Simulation summary

Within r2SCAN+rVV10, a C atom (bonded to 3 H and C; one of 2 alike) of intact adsorbed SiMe3(NEt2) on pristine W(110) (coverage 0.88 × 10¹⁴ cm⁻²) is found to have a bond length C-H of 1.09 Å, a bond length C-C of 1.52 Å and a height above the adsorbate-free surface's top heavy atom of 4.1 Å.
A C atom (in C9H21O3Ti; bonded to 3 H and C; one of 6 alike) of the adsorbed product of the step O-H* + Ti(OiPr)4 → O-Ti(OiPr)3* + iPrOH on hydroxylated monoclinic HfO2(001), with 7.6 bridging OH per nm² (coverage 0.95 per nm²) was studied in r2SCAN+rVV10 (remark: the product may have lower forms), where its bond length C-H equals 1.09 Å, its bond length C-C equals 1.52 Å and its height above the adsorbate-free surface's top heavy atom equals 2.5 Å.
A C atom (in CH3; bonded to 3 H, and to Si of the surface) of reacted AlHMe2 (split into CH4AlCl (with Cl from the slab, on Cl) and CH3 (on Si)) on (2×1)-reconstructed Si(100) surface with each dimer atom capped by one Cl (coverage 0.85 × 10¹⁴ cm⁻²) was studied in r2SCAN+rVV10 (remark: other products may be lower), where its bond length C-H equals 1.09 Å, its bond length C-Si (to the surface) equals 1.87 Å and its height above the adsorbate-free surface's top heavy atom equals -0.1 Å.
A C atom (bonded to 2 H, N and C; C-N 1.46 Å, C-C 1.52 Å) of intact adsorbed Zr(NEtMe)4 on pristine Ir(111) (coverage 0.63 × 10¹⁴ cm⁻²) was studied in r2SCAN+rVV10, where its bond length C-H equals 1.10 Å and its height above the adsorbate-free surface's top heavy atom equals 3.4 Å.
A C atom (bonded to 3 H and N; C-N 1.48 Å) of intact adsorbed Hf(NEtMe)4 on α-cristobalite-type SiO₂(101) with a surface fluorine concentration of 4.9 × 10¹⁸ atoms m⁻² (coverage 0.61 × 10¹⁴ cm⁻²) was studied in r2SCAN+rVV10, where its bond length C-H equals 1.09 Å and its height above the adsorbate-free surface's top heavy atom equals 0.7 Å.
Within r2SCAN+rVV10, a C atom (in CH3; bonded to 3 H, and to Pt of the surface; one of 2 alike) of reacted InMe3 (split into CH3In (on Pt) and 2 × CH3 (on Pt)) on pristine Pt(111) (coverage 0.94 × 10¹⁴ cm⁻²) (remark: other products may be lower) is found to have a bond length C-H of 1.09 Å, a bond length C-Pt (to the surface) of 2.05 Å and a height above the adsorbate-free surface's top heavy atom of 2.3 Å.